Simulation summary

1. NaCa6Ni3O12 in C2: r²SCANh calculated Eg 1.94 eV
2. orthorhombic Co₂C in Pnnm, no. 58: r2SCAN meta-GGA formation energy per atom 0.25 eV/atom; vs observed: formation enthalpy = 4 kcal/mol (orthorhombic, 298 K)